Simulation summary

Task: estimate the r²SCAN+rVV10 result for tetragonal (P42/nmc) HfO2 with La on 6.25% of the cation sites and compensating vacancies on 1.56% of the O sites (clamped to the polar phase's (001) plane at -1% biaxial strain, in its own lowest orientation, one quasi-random Hf30La2O63 cell) (remark: the tetragonal cell is distorted, and is tetragonal only on average).
Answer: mean Born dynamical charge of La 4.23 e, mean Born dynamical charge of Hf 5.21 e and mean Born dynamical charge of O -2.61 e

Task: estimate the r²SCAN+rVV10 result for monoclinic (P21/c) HfO2 with La on 6.25% and Ce on 3.12% of cation sites and compensating vacancies on 1.56% of O sites (stress-free, one quasi-random Hf29La2CeO63 cell).
Answer: mean Born dynamical charge of La 4.28 e, mean Born dynamical charge of Hf 5.14 e, mean Born dynamical charge of Ce 5.41 e and mean Born dynamical charge of O -2.59 e